{"formula": "monoclinic Ba2CuTeO6", "sg": "No. 12", "xc": "B3LYP", "remark": "it relaxed far from the starting structure", "spin moment of Cu [μB]": 0.69}
{"formula": "hP12-WB2", "experiment": "a = 2.983, c = 13.879 Å (hexagonal)", "xc": "BLYP", "lattice constant a [Å]": 3.038, "lattice constant c [Å]": 14.277}